Computed values

Task: estimate the vdW-DF2 result for Sb2AsTeSe (space group C2/m) (remark: doubtful: it includes the strain energy of another functional's geometry).
Answer: formation energy 0.02 eV/atom

Q: What does PET-MAD-S 1.6 (machine-learned potential) give for PdGa3Sn (space group P21/m)?
A: The formation energy is -0.18 eV/atom.

Task: estimate the r2SCAN+SOC result for HfTaC₂ (space group P4/nmm) (remark: doubtful: it includes the strain energy of another functional's geometry).
Answer: formation energy -0.95 eV/atom

Q: What does TPSS give for SnSi₆C (space group Cm) (remark: doubtful: it includes the strain energy of another functional's geometry)?
A: The formation energy is 0.19 eV/atom.

Q: What does HSE06 give for Ga6Sn (space group P4/nbm) (remark: doubtful: it includes the strain energy of another functional's geometry)?
A: The formation energy is 0.08 eV/atom.

Q: What does LDA give for Hf6C3N2O (space group C2/m) (remark: doubtful: it includes the strain energy of another functional's geometry)?
A: The formation energy is -1.80 eV/atom.

Q: What does HSE06 give for ordered InAs₀.₅Sb₀.₅ (space group Pmc2₁) (remark: doubtful: it includes the strain energy of another functional's geometry)?
A: The formation energy is -0.27 eV/atom.

Task: estimate the PBEsol result for ZrNb₂C₃ (space group Immm).
Answer: formation energy -0.74 eV/atom

Task: estimate the r2SCAN+D3(BJ) result for Ca₄Ag₂AuBi (space group R-3m) (remark: doubtful: it includes the strain energy of another functional's geometry).
Answer: formation energy -0.61 eV/atom

Q: What does r2SCAN give for RbAuS₂ (space group Cmcm)?
A: The formation energy is -0.69 eV/atom.

Task: estimate the PET-OMAD-S (machine-learned potential) result for ScTeSe (space group Cmcm).
Answer: formation energy -1.25 eV/atom

Q: What does HSE06 give for BaCaSnAs₂ (space group Cmc2₁)?
A: The formation energy is -0.97 eV/atom.